Simulation summary

compound	symmetry	system	method	result
orthorhombic Al4CuNiCo2	Amm2	neutral N at an interstitial site, 32-atom simulation cell	HISS	N(E) within ~0.4 eV of E_F 0.261 states/eV per atom
orthorhombic Cu3SbS4	Pmn21	substitutional Zr impurity at the Cu site (site 2 of 2), sublattice concentration 1/12	vdW-DF2	N(E) within ~0.4 eV of E_F 0.429 states/eV per atom
cubic Pt3Co	Pm-3m	substitutional Ni impurity at the Pt site, sublattice concentration 1/24	HSE12s	N(E) within ~0.4 eV of E_F 0.499 states/eV per atom; near-E_F spin polarization -11.73 %; largest local spin magnetic moment μ_spin 2.668 μB
Zr2Pd2Cu2GaAl	P-4m2	-	vdW-DF	N(E) within ~0.4 eV of E_F 0.414 states/eV per atom
hexagonal Zr5CSb3	P63/mcm	-	HSE06	N(E) within ~0.4 eV of E_F 0.456 states/eV per atom
monoclinic ordered Y2Si1.5Ge1.5	Cm	-	r2SCAN	N(E) within ~0.4 eV of E_F 0.321 states/eV per atom; enthalpy of mixing ΔH_mix from the Immm end members Y2Ge3 and Y2Si3 0.732 meV per atom
orthorhombic Pb2PtCaO6	Cmmm	neutral Ca-on-Pb antisite defect, 30-atom simulation cell	r2SCAN	N(E) within ~0.4 eV of E_F 0.492 states/eV per atom
CaCu2P2	P4/nmm	neutral Ca-on-Cu antisite (5-fold site), 30-atom cell	r²SCAN-L	N(E) within ~0.4 eV of E_F 0.254 states/eV per atom
tetragonal GaPt2Ti3	P4/mmm	neutral vacancy on the Pt sublattice, 24-atom simulation cell	PBEsol	N(E) within ~0.4 eV of E_F 0.980 states/eV per atom
cubic BiInAg	F-43m	neutral vacancy on the Bi sublattice, 24-atom simulation cell	HSE06	N(E) within ~0.4 eV of E_F 0.415 states/eV per atom
tetragonal Ru2VMg	P4/mmm	neutral Mg-on-vanadium antisite defect, 32-atom simulation cell	HSE06	N(E) within ~0.4 eV of E_F 0.587 states/eV per atom
monoclinic Bi4Y3Ca	P2/c	-	vdW-DF3-opt2	N(E) within ~0.4 eV of E_F 0.433 states/eV per atom